Computed values

P substituting for Si at the Σ5 (310)[001] symmetric tilt grain boundary in fluorite NiSi2 (substituting for Si 1.0 Å from the boundary plane, one solute atom per 0.92 nm²) was studied in r²SCAN (remark: not checked against measurements), where its segregation energy E_seg (zero: solute substituting in bulk NiSi2, negative: bound) equals -0.44 eV.